{"compound": "aqueous oxidation of the Si-Si bond of SiF-Si across the dimer of a nine-atom cage cut from Si(100) and capped with H (a cluster model of silicon) by HO2⁻", "system": "with 3 extra water molecules treated explicitly, 1 mol L⁻¹ etchant, oxidation via a multistep mechanism", "method": "PBE0-D3(BJ)/SMD//B3LYP-D4", "remark": "this method missed its lab check", "G_rel of the reactant complex (RC) at 25 °C, with the infinitely separated reactants set to zero [kJ mol⁻¹]": 22.9, "first transition-state free energy with respect to infinitely separated reactants (silicon–oxygen bond formation and hydrogen transfer, 25 °C) [kJ mol⁻¹]": 40.0, "ΔG for forming the first intermediate, an adduct, from the separate reactants at 25 °C [kJ mol⁻¹]": -13.1, "Gibbs free energy ΔG at 25 °C of the second transition state, in which the Si–Si bond breaks, referenced to infinitely separated reactants [kJ mol⁻¹]": -0.7, "ΔG of the second intermediate vs. separated reactants (bond broken, new group bound to the center, 25 °C) [kJ mol⁻¹]": -17.1, "Gibbs energy of the third transition state relative to the separated reactants (Si-O forms, O-O breaks and 2 H transfers, 25 °C) [kJ/mol]": 24.8}